Calculated properties

Within ωB97X-D3(BJ), the silyl-transfer reaction Mo(CH₂CHCH₂)₄ + SiH₄ → Mo(CH₂CHCH₂)₃(SiH₃) + CH₃CHCH₂ in the gas phase is found to have a d(Mo–Si) of the new bond in the first product of 2.53 angstrom, a Mo–Si Mayer bond order in the first product (new bond) of 0.78, a Hirshfeld charge of Mo in the first product of 0.45 e, a length of the newly formed H–C bond in the second product of 1.10 angstrom and a Mayer bond index for the H-C bond formed in the second product of 0.96.